Al₃Ni₂ in #164, V_Ni–S complex by RPBE on rescaled r2SCAN geometries (remark: not checked against measurements; the lowest interstitial has a host atom off its site, which may take a high barrier to reach; in the undisturbed crystal it would dissolve less, bind to vacancies more strongly and perhaps move faster) → log₁₀ cv for 50% S trapping at 100 °C (cv in vacancies per host atom) -16.5, log₁₀ cv for 50% S trapping at 400 °C (cv in vacancies per host atom) -9.0, log₁₀ cv for 50% S trapping at 800 °C (cv in vacancies per host atom) -5.6
niobium trialuminide (NbAl₃) in #139, V_Al–S complex, energetically most favorable Al site by PBEsol on rescaled r2SCAN geometries (remark: not checked against measurements) → log₁₀ cv for 50% S trapping at 100 °C (cv in vacancies per host atom) -59.0, log₁₀ cv for 50% S trapping at 400 °C (cv in vacancies per host atom) -33.2, log₁₀ cv for 50% S trapping at 800 °C (cv in vacancies per host atom) -21.3
AuAl2 in Fm-3m, S trapped at a vacancy of Al by r2SCAN+rVV10 on rescaled r2SCAN geometries (remark: not checked against measurements; the lowest interstitial has a host atom off its site, which may take a high barrier to reach; in the undisturbed crystal it would dissolve less, bind to vacancies more strongly and perhaps move faster) → log₁₀ cv for 50% S trapping at 100 °C (cv in vacancies per host atom) -27.8, log₁₀ cv for 50% S trapping at 400 °C (cv in vacancies per host atom) -15.4, log₁₀ cv for 50% S trapping at 800 °C (cv in vacancies per host atom) -9.7